DFT results

FeMoO4F [C2/c]
functional: r²SCAN+U
elastic constant (C11): 165 GPa
elastic constant (C12): 25.7 GPa
elastic constant (C13): 54.7 GPa
elastic constant (C22): 28.9 GPa
elastic constant (C23): 9.2 GPa
elastic constant (C33): 116 GPa

Cd3BeS4 [I-42m]
functional: DFT-r2SCAN
distance to the next valence band: 0.00 eV

B2 SmZn
functional: DFT-r2SCAN
colour CIELAB (L*): 78
colour CIELAB (a*): 1
colour CIELAB (b*): 1
colour CIELAB (C*): 2

AgAu15In4 [P4/mmm]
functional: DFT-r2SCAN
interband ε2 (0.5 eV): 60
interband ε2 (0.75 eV): 32
interband ε2 (1 eV): 13
interband ε2 (1.25 eV): 9.0
interband ε2 (1.5 eV): 9.9
interband ε2 (2 eV): 7.8

Cs2MnSiO4 [Cmc21]
functional: r²SCAN+U
distance to the next valence band of its spin: 0.11 eV

NaMnF3 [R3c]
functional: r²SCAN+U
mean electron mass: 0.56 electron masses

LaMg2Ir2 [I4/mmm]
functional: DFT-r2SCAN
resistivity times mean free path along worst axis: 38.3 ×10⁻¹⁶ Ω m²

Sc2In [P63/mmc]
functional: DFT-r2SCAN
states at the Fermi level per eV per atom of its element (Sc 3d): 1.17
states at the Fermi level per eV per atom of its element (In 5s): 0.004
states at the Fermi level per eV per atom of its element (In 5p): 0.13